Simulation summary

Formula; Space group; Case; Theory; Remark; Onsite force constant Φii of the cadmium atom along any direction [eV/Å²]
sphalerite-type CdTe; -; -; DFT-HSE06; -; 4.5
C; Fd-3m, no. 227; substitutional cadmium atom, in the q = -2 charge state; DFT-HSE06; from a small supercell, whose images affect the defect strongly; 43.7
3C-CSi; -; cadmium on the silicon site, in the q = -2 charge state; DFT-PBEsol; from a small supercell, whose images affect the defect strongly; 15.3